## Mo(110), with half a layer of O in threefold hollows (2×1), surface Mo atom (bonded to O, H and 10 Mo; 1.2 Å below the adsorbate-free surface's top heavy atom) beside reacted Ta(NMe2)5 (split into C8H24N4Ta (on Mo and O) and C2H6N (on Mo)), coverage 0.89 per nm²
r2SCAN ΔSCF on r2SCAN+rVV10 geometries results
remark: its lab check passed, but had no case like this; other products may be lower
BE(Mo 3d5/2) relative to the Fermi edge with single-line experimental calibration: 227.90 eV
molybdenum 3d5/2 core-electron binding energy shift (ΔCEBE) from the same level in the substrate: 0.00 eV
Mo 3d5/2 initial-state shift vs. the substrate line: 0.13 eV
Mo 3d5/2 final-state shift vs. the substrate line: -0.13 eV